crystal & space group & theory & elastic stiffness coefficient c13 [GPa] & elastic stiffness coefficient c33 [GPa] & elastic stiffness coefficient c44 [GPa] & polycrystalline Poisson's ratio ν (Hill average) & speed of sound (longitudinal, polycrystalline) [km s⁻¹] & polycrystalline transverse sound velocity [km s⁻¹] \\
\hline
hexagonal KSrSb & P6_3/mmc & DFT (PBEsol) & 12.90 & 43.73 & 20.78 & 0.231 & 3.535 & 2.091 \\